Compound; Space group; Method; Remark; Result; experimental value
Li6SbAsO8; P2; SevenNet-l3i5 (machine-learned potential); -; "polycrystalline shear modulus in the Voigt-Reuss-Hill approximation 58.36 GPa; VRH-averaged elastic modulus E 145.0 GPa; VRH Poisson's ratio 0.242; longitudinal wave speed c_L in a polycrystal 6.478 km s⁻¹; speed of sound (shear waves, polycrystal) 3.778 km s⁻¹; elastic Debye temperature θ_D 593.3 K"; -
rock-salt PbSe; Fm-3m; PET-OMAD-S (machine-learned potential); -; "polycrystalline shear modulus in the Voigt-Reuss-Hill approximation 21.63 GPa; VRH-averaged elastic modulus E 56.37 GPa; c11 123.6 GPa; c12 9.79 GPa; c44 9.78 GPa; VRH Poisson's ratio 0.303"; shear modulus 25.3 GPa (300 K, ultrasonic pulse-echo), Young's modulus 64.3 GPa (polycrystal, resonant ultrasound spectroscopy), C11 124 GPa (cubic), C12 19.3 GPa (rock salt, 298 K), C44 15.91 GPa (298 K), Poisson's ratio 0.29 (300 K, ultrasonic pulse-echo)
Sn₄PbSe₅; I4/mmm; PET-OMAD-S (machine-learned potential); -; "polycrystalline shear modulus in the Voigt-Reuss-Hill approximation 21.91 GPa; VRH-averaged elastic modulus E 57.37 GPa; c11 79.59 GPa; c12 60.10 GPa; c13 10.28 GPa; c33 129.6 GPa"; -
Zn₃SiTe; Pmmm; PET-MAD-S 1.6 (machine-learned potential); doubtful: it relaxed to a cell whose proportions differ from the given one's by over 8%; "polycrystalline shear modulus in the Voigt-Reuss-Hill approximation 17.87 GPa; VRH-averaged elastic modulus E 47.56 GPa"; -
RuWHf₂N₄; Pmmm; PET-OMat-S (machine-learned potential); -; "polycrystalline shear modulus in the Voigt-Reuss-Hill approximation 112.8 GPa; VRH-averaged elastic modulus E 296.0 GPa; VRH Poisson's ratio 0.312; longitudinal wave speed c_L in a polycrystal 5.569 km s⁻¹; speed of sound (shear waves, polycrystal) 2.909 km s⁻¹; elastic Debye temperature θ_D 437.4 K"; -
AgNaSe; P4/nmm; DFT (LDA); doubtful; "polycrystalline shear modulus in the Voigt-Reuss-Hill approximation 19.09 GPa; VRH-averaged elastic modulus E 50.43 GPa; c11 75.99 GPa; c12 28.51 GPa; c13 34.59 GPa; c33 75.06 GPa"; -
Al₃PAs₂; I4̄m2; PET-MAD-S 1.6 (machine-learned potential); -; "polycrystalline shear modulus in the Voigt-Reuss-Hill approximation 42.23 GPa; VRH-averaged elastic modulus E 105.7 GPa; c11 135.9 GPa; c12 24.91 GPa; c13 52.02 GPa; c33 108.6 GPa"; -
K2Si2O5; I41/a; MACE-MPA-0 (machine-learned potential); -; "polycrystalline shear modulus in the Voigt-Reuss-Hill approximation 26.26 GPa; VRH-averaged elastic modulus E 69.65 GPa; c11 115.5 GPa; c12 38.21 GPa; c13 50.01 GPa; c33 93.89 GPa"; K2Si2O5 (amorphous): shear modulus 18 GPa, Young's modulus 48.9 GPa